DFT results

[GGA-PBEsol] ScHf5 (P-62m): ΔE_f = -0.02 eV atom⁻¹
[GGA-PBEsol] ZrCoPtZn (F-43m, no. 216): ΔE_f = -0.54 eV atom⁻¹
[r²SCAN+SOC] Ag₂CuSbTe₄ (I-42m, no. 121) (remark: doubtful: it includes the strain energy of another functional's geometry): ΔE_f = -0.05 eV atom⁻¹
[r²SCAN] In3AlP3Sb (R3m): ΔE_f = -0.36 eV atom⁻¹
[BEEF-vdW] Cu₂ZnGeTe₂S₂ (Fmm2, no. 42): ΔE_f = -0.29 eV atom⁻¹
[PET-OMat-S (machine-learned potential)] Ti₃RhZn₂ (P4mm, no. 99): ΔE_f = -0.36 eV atom⁻¹
[optB88-vdW] Ti₃S₅Se (Cm, no. 8) (remark: doubtful: it includes the strain energy of another functional's geometry): ΔE_f = -1.57 eV atom⁻¹
[r²SCAN] IrRhPt₄Al₄ (C2/m, no. 12): ΔE_f = -0.90 eV atom⁻¹